We ran HSE06 on Ca(Zr)-Ti(Zr) in monoclinic ZrO2 (P21/c) (remark: the host may rearrange around Ca_Zr–Ti_Zr(+1); a lower state of Ca_Zr–Ti_Zr(+1) may be missing; the host may rearrange around Ca_Zr(0)) and found that its binding energy for Ca(Zr)^× + Ti(Zr)^• → (Ca(Zr)–Ti(Zr))^• (energy cost of separating the pair) is 0.87 eV. We ran r2SCAN on Hf(Si)-F(i) in α-quartz SiO2 (remark: Hf_Si–F_i can rearrange into a lower defect; F_i can rearrange into a lower defect) and found that its binding energy for Hf(Si)^× + F(i)′ → (Hf(Si)–F(i))′ (energy cost of separating the pair) is 1.00 eV. We ran HSE06 on the (10-10) surface of Zr2N2Se (P63/mmc) (ending in half a plane of Se over ZrN, from the bulk band edges) and found that its VBM depth below vacuum is 5.58 eV. We ran r2SCAN+U on the (010) surface of thortveitite-type Mn2P2O7 (C2/m) (ending in Mn over 2 O) and found that its surface energy per unit area is 0.83 J m-2. When the Ta(Mg) defect in 1:2 ordered perovskite Ba3MgTa2O9 (in the growth limit that most favours this defect) is calculated with r2SCAN with HSE06 band edges (remark: further charges may be stable), the formation energy at the VBM for charge state +3 is -11.73 eV. We ran r2SCAN with HSE06 band edges on the V(O) defect in orthorhombic YBiO3 (Pnma) (8d: 0.18, 0.57, 0.66) (remark: further charges may be stable) and found that its spectral width of the emission at room temperature (e⁻ capture, initial q = +1) is 0.49 eV. We ran HSE06 on C(N)-V(N) in alpha-GaN (remark: the host may rearrange around C_N(+3)) and found that its binding energy for Fermi level at the valence band maximum (energy cost of separating the pair) is 0.47 eV. We ran r2SCAN+rVV10 with HSE06 band edges on the Al(Ge) defect in orthorhombic GeO (Pca21) (in the growth limit that most favours this defect) and found that its formation energy with the Fermi level at midgap is 2.68 eV. When P vacancy in Cd2GeP4 (Pnma) (site 4c at 0.1 0.25 0.96) is calculated with HSE06, the transition level ε(+1/0) measured from the VBM is 0.65 eV, the transition level ε(+1/0) measured down from the CBM is 0.62 eV, the transition level ε(0/-1) measured from the VBM is 0.76 eV, the transition level ε(0/-1) measured down from the CBM is 0.50 eV, the transition level ε(-1/-2) measured from the VBM is 1.05 eV and the transition level ε(-1/-2) measured down from the CBM is 0.22 eV. We ran r2SCAN+rVV10 with HSE06 band edges on the Sr(Ag) defect in tetragonal AgInGeTe4 (I-4) (in the growth limit that most favours this defect) (remark: further charges may be stable) and found that its formation energy with the Fermi level at midgap is 1.75 eV. We ran r2SCAN on a 57R-SiC(01-12) slab (outermost layer SiC (out of Si4C4), subsurface half a plane of Si4C4, Si3C3 (out of Si4C4), Si2C2 (out of Si3C3) and Si4C4, from the bulk band edges) and found that its VBM depth below vacuum is 5.81 eV. In experiments on SiC (phase not stated), the ionisation energy is 6.46 eV (p-type; sum of electron affinity and band gap). We ran r2SCAN on a monoclinic CdZn2S3(010) slab (Cc) (outermost layer CdZnS, subsurface S, from the bulk band edges) and found that its VBM depth below vacuum is 6.23 eV. When a triclinic C7H6CuMo2N4O7(102) slab (P-1) (outermost layer O (out of OH), subsurface O, O, H (out of OH) and MoC3OH3, from the bulk band edges) is calculated with HSE06, the VBM depth below vacuum is 7.62 eV. When an orthorhombic Rh8Zn5B4(010) slab (Cmmm) (outermost layer 3 Zn, subsurface 2 Rh) is calculated with r2SCAN, the electron work function is 3.84 eV. When the V(Sr)^× defect in cubic Sr3Ir4Sn13 (Pm-3n) (under strontium-rich conditions) is calculated with r2SCAN (remark: Another defect let the crystal relax to a form that is 3 meV per atom lower, so the crystal may be unstable, though in a metal so small a gain may come from the sampling of k-points), the E_f (unrelaxed) is 3.41 eV and the variation of the total magnetic moment is 0.0 Bohr magnetons. We ran r2SCAN with HSE06 band edges on F on S's site in AgZn2AlS4 (I-42m) (in the growth that favours it most) (remark: further charges may be stable) and found that its formation energy with the Fermi level at midgap is 1.83 eV.